First-principles data

Q: What does PET-MAD-S 1.6 (machine-learned potential) give for Bi2Ga2CaBa (P2/m) (uniaxially strained by -1.2% along [100])?
A: The average volume per atom is 31.2 Å³ per atom.

Task: estimate the GFN1-xTB (tight binding) result for ordered Sn0.25Ge0.75 (P6_3mc).
Answer: average volume per atom 26.2 Å³ per atom